Simulation summary

Task: estimate the r²SCAN+rVV10 result for a single Al adatom on monolayer WS2.
Answer: nearest-neighbour distance to S at the saddle point for the most facile hop 2.61 Å, adatom height at the transition state of the easiest hop, relative to the clean surface's outermost atom 2.09 Å, QTAIM (Bader) charge at the saddle point of the lowest-barrier hop 0.74 e and magnitude of the adatom's Hirshfeld magnetic moment (spin only) at the easiest hop's transition state 0.26 Bohr magnetons